Computed values

Formula; Symmetry; Case; Method; Remark; Result; experimental value
Hg8Se3STe4; C2; -; r²SCAN; -; calculated VBM–CBM gap 0.00 eV; -
Ti5TaIr2; P-4m2; neutral Ti vacancy (site 2 of 2), 32-atom cell; optB86b-vdW; -; D(E) averaged from about 0.4 eV below to about 0.4 eV above E_F 1.173 states/eV per atom; -
cubic V4Co4Si3Ge; P-43m, cubic; -; SCAN; -; conduction-band effective mass 0.41 m_0; -
orthorhombic CuCoNiS4; Imma, orthorhombic; neutral copper vacancy (V(Cu)), 28 atoms per supercell; TM; -; D(E) averaged from about 0.4 eV below to about 0.4 eV above E_F 0.420 states/eV per atom; -
trigonal TiSiC2; P3m1, trigonal; (11-20) facet, 9.7 Å thick film; r²SCAN; -; calculated VBM–CBM gap 1.15 eV; -
Cu3PS4; P-43m; neutral S interstitial, 32-atom cell; r2SCAN+rVV10; -; D(E) averaged from about 0.4 eV below to about 0.4 eV above E_F 0.377 states/eV per atom; -
hexagonal V5BGe3; P63/mcm, hexagonal; substitutional aluminum impurity at the boron site (Al(B)), 1 of 4 replaced; GGA-PBEsol; -; D(E) averaged from about 0.4 eV below to about 0.4 eV above E_F 0.746 states/eV per atom; -
Cu2Sb-type MnAlGe; P4/nmm, tetragonal; substitutional copper impurity at the manganese site (Cu(Mn)), 1 of 8 replaced; HISS; -; "D(E) averaged from about 0.4 eV below to about 0.4 eV above E_F 0.254 states/eV per atom; spin polarization ratio near the Fermi energy -8.41 %; total magnetic moment per cell 26.88 μB; maximum site-projected spin moment 4.144 μB"; -
orthorhombic ordered Si0.75Ge0.25O2; P21212, orthorhombic; -; r²SCAN; -; conduction-band effective mass 0.56 m_0; -
cubic SnF3; Fm-3m, cubic; -; HSE; -; "a-axis length 6.180 Å; c 8.741 Å; calculated density 3.496 g/cm^3; average nearest-neighbour interatomic distance 2.032 Å; average distance from Sn to its 6 nearest neighbors 2.185 Å"; a = 8.321 Å (γ, ordered ReO3 type, 497 K, neutron powder diffraction)
tetragonal Tl2CdGeSe4; I-42m, tetragonal; (0 0 1) facet, 6.7 Å thick film; r²SCAN; -; ionization potential (IP) 5.56 eV; -
tetragonal TiVC; I-4m2, tetragonal; (1 0 0) facet, 6.2 Å thick film; WC; doubtful: it includes the strain energy of another functional's geometry; surface formation energy 2.35 J m⁻²; -
rhombohedral NiSe; R-3m, rhombohedral; substitutional copper impurity at the nickel site (Cu(Ni)), 1 of 14 replaced; MGGAC; -; D(E) averaged from about 0.4 eV below to about 0.4 eV above E_F 0.752 states/eV per atom; -
rhombohedral In4Al4PAs7; R3m, rhombohedral; neutral arsenic vacancy (V(As)) (site 5 of 7), 48 atoms per supercell; GGA-PBEsol; doubtful: the moment doesn't fit the electron count, so bands are partly filled on this k-mesh; "total magnetic moment per cell 0.506 μB; maximum site-projected spin moment 0.045 μB"; -
tetragonal Sc2RuBi; P4/mmm, tetragonal; (1 1 0) facet, 4.6 Å thick film; DFT-LDA; doubtful: it includes the strain energy of another functional's geometry; surface formation energy 1.36 J m⁻²; -
LiCa3SbO6; R-3c; Zn substituting for Ca, 1 in 12; MACE-MPA-0+D3(BJ) (machine-learned potential); -; substitution energy 4.45 eV; -
trigonal Sc2CF2; P-3m1, trigonal; sheet, N = 2 layers; HSE12s; -; ionization potential (IP) 5.30 eV; -
cubic IrSbTe; P213, cubic; (0 0 1) facet, 6.4 Å thick film; HSE; -; "average nearest-neighbour interatomic distance 2.572 Å; extent of the slab's atomic coordinates along the surface normal 4.716 Å; closest atom–atom distance 2.556 Å"; -
monoclinic Y2HfC3; C2/m, monoclinic; -; OFR2; -; D(E) averaged from about 0.4 eV below to about 0.4 eV above E_F 0.621 states/eV per atom; -
Be6NiZn; R-3m; (11-20) surface, 9.2 Å film; r²SCAN; -; "average nearest-neighbour interatomic distance 2.195 Å; extent of the slab's atomic coordinates along the surface normal 8.255 Å; closest atom–atom distance 2.154 Å"; -
rhombohedral V3PO7; R3m, rhombohedral; -; SevenNet-l3i5 (machine-learned potential); -; mean atomic volume 12.4 A^3/atom; -
monoclinic Rh5Cu; C2/m, monoclinic; (1 1 0) facet, 6.8 Å thick film; GGA-PBEsol; -; surface formation energy 2.81 J m⁻²; -
hexagonal VNiGa; P63/mmc, hexagonal; (11-20) facet, 6.2 Å thick film; HSEsol+SOC; doubtful: it includes the strain energy of another functional's geometry; surface formation energy 2.19 J m⁻²; -
Ti6NO2; P-31m; (11-20) surface, 10.2 Å film; r²SCAN; -; vacuum work function 3.52 eV; -
monoclinic Hg3Zn12S3As2Se10; Cm, monoclinic; intermediate pair; r²SCAN; doubtful; "total magnetic moment per cell 0.392 μB; maximum site-projected spin moment 0.070 μB"; -
orthorhombic BaAg2InSn; Imm2, orthorhombic; -; GGA-PBEsol; -; bulk modulus B_0 54 GPa; -
Sn4Si3Ge5; P3m1; neutral Si-on-Sn antisite (site 4 of 4), 36-atom cell, from the pure elements; MS1; doubtful: it includes the strain energy of another functional's geometry; formation energy E_f -0.05 eV; -
Sr4Au3Bi; I4/mmm; Ag substituting for Au (site 1 of 2), 1 in 15; HSE; -; D(E) averaged from about 0.4 eV below to about 0.4 eV above E_F 0.430 states/eV per atom; -
rhombohedral BaNiGe2; R-3m, rhombohedral; -; GGA-PBEsol; -; "D(E) averaged from about 0.2 eV below to about 0.2 eV above E_F 0.439 states/eV per atom; average band velocity magnitude at E_F 5.178 10⁵ m/s; modulus of rigidity (Hill average) 37.62 GPa; Young's modulus E in the Hill approximation 96.31 GPa; C11 137.6 GPa; C12 53.29 GPa"; -
orthorhombic ordered Sn0.125Ge0.625Si0.25; Pmm2, orthorhombic; substitutional indium impurity at the tin site (In(Sn)), 1 of 4 replaced; r²SCAN; -; "a-axis length 4.024 Å; b 8.097 Å; c 5.753 Å; average nearest-neighbor distance at the 4-coordinate dopant site 2.577 Å; per-atom volume change ΔV/V_0 -0.069 %"; -
Ba2HfZr2O8; C2/m; -; OFR2; -; mean atomic volume 16.2 A^3/atom; -
Ba2ScFeO6; Fm-3m; neutral O interstitial, 40-atom cell, from the pure elements; GGA-PBEsol; not the ground state; formation energy E_f 1.77 eV; -